Calculated properties

crystal & space group & case & method & energy of formation [eV] \\
\hline
Mn$_{3}$Pd$_{12}$Sb (manganese palladium antimonide) & P4/mmm & V$_{\mathrm{Pd}}^{0}$ (site 1 of 5), 32-atom simulation cell, with respect to the elemental phases & r2SCAN & 1.51 \\
Mg-Hf-Zr compound Mg$_{3}$Hf$_{3}$Zr & P6$_{3}$/m & V$_{\mathrm{Hf}}^{0}$, 28-atom simulation cell, with respect to the elemental phases & PET-OMAD-S (machine-learned potential) & 1.81 \\